First-principles data

According to HSE06, the Li_Al–S_N pair in wurtzite AlN (charge +2, spin 3/2, about C3v symmetry, nucleus: Al with 4 N at 1.85 to 1.94 Å and 1 Li at 2.58 Å, 1.94 Å from the atom with the most spin, mean of 3 alike) (remark: the ground state is unsure; the isotropic part lacks core polarization) has an isotropic component of the aluminum-27 hyperfine interaction of -7.62 MHz and a ²⁷Al dipolar hyperfine coupling b (A∥ = a_iso + 2b) of 0.87 MHz.
According to DD-PBE0 on HSE06 geometries, the C_O–C_O pair in alpha-Al2O3 (charge 0, spin 1, about C1 symmetry, nucleus: Al with 5 O at 1.87 to 2.02 Å and 1 C at 1.97 Å, 2.78 Å from the atom with the most spin) (remark: the isotropic part lacks core polarization) has an isotropic component of the aluminum-27 hyperfine interaction of 90.1 MHz and a ²⁷Al dipolar hyperfine coupling b (A∥ = a_iso + 2b) of 5.72 MHz.